Compound & Case & Functional & Remark & Log10 of the desorption rate constant in s⁻¹ (200 °C) & Log10 of the desorption rate constant in s⁻¹ (300 °C) & Log10 of the desorption rate constant in s⁻¹ (400 °C) \\
\hline
AlH2(pentane-2,4-dionate) adsorbed on Al-terminated Ni2Al3(10-11) & acac: acetylacetonate & detailed balance with unit sticking on rev-vdW-DF2 & this method missed its lab check on binding energies; a bond is so stretched that an adsorbate may be little more than its pieces & -11.9 & -6.4 & -2.5 \\